First-principles data

- O incorporated interstitially just under the mixed Co–Si termination of CoSi₂(110), energetically most favourable site 2.15–4.3 Å into the slab, at 1.2 O atoms per square nanometre: rev-vdW-DF2 (remark: this method missed its lab check on pure metals) absorption energy E_abs (O from gaseous H₂O minus H₂, negative values exothermic) 1.16 eV, E_rel with respect to O_ads 2.41 eV
- subsurface interstitial F under the Si-terminated IrSi(011) surface, axes b < a < c, 1.3 F atoms/nm², most stable site 2.15 to 4.3 Å deep: rev-vdW-DF2 (remark: this method missed its lab check on pure metals; a whole plane shifted sideways, so it may depend on the slab's size) fluorine incorporation energy for μ_F = E(HF) − ½ E(H₂) (gas-phase references, negative if exothermic) 2.97 eV, E_rel with respect to F_ads 4.60 eV
- subsurface interstitial H under the Ru(10-11) surface, 1.5 H atoms/nm², most stable site 2.15 to 4.3 Å deep: BEEF-vdW on rescaled rev-vdW-DF2 geometries E_abs = E(host + H) − E(host) − ½ E(H₂, gas) 0.47 eV
- H absorbed interstitially just under the (111) surface of Al, energetically most favourable site 2.15–4.3 Å into the slab, at 2.0 H atoms per square nanometre: BEEF-vdW on rescaled rev-vdW-DF2 geometries E_abs = E(host + H) − E(host) − ½ E(H₂, gas) 0.78 eV
- Cl incorporated interstitially just under the mixed Si–Ti termination of Ti₅Si₃(0001), 2.1 Cl nm⁻², minimum-energy subsurface site no deeper than 2.15 Å: r2SCAN+rVV10 on rescaled rev-vdW-DF2 geometries (remark: the same calculation in rev-vdW-DF2 missed its lab check on pure metals; the slab may have a lower magnetic state; run without spin, though it may be magnetic) chlorine incorporation energy for μ_Cl = E(HCl) − ½ E(H₂) (gas-phase references, negative if exothermic) -0.62 eV, E_rel with respect to Cl_ads 2.31 eV
- subsurface interstitial S under the Al/Ru-terminated RuAl(110) surface, 1.3 S atoms/nm², most stable site 2.15 to 4.3 Å deep: r2SCAN+rVV10 on rescaled rev-vdW-DF2 geometries (remark: the same calculation in rev-vdW-DF2 missed its lab check on pure metals; the slab may have a lower magnetic state; metastable, as a structure with a displaced host atom lies lower) absorption energy E_abs (S from gaseous H₂S minus H₂, negative values exothermic) 2.45 eV, E_rel with respect to S_ads 4.73 eV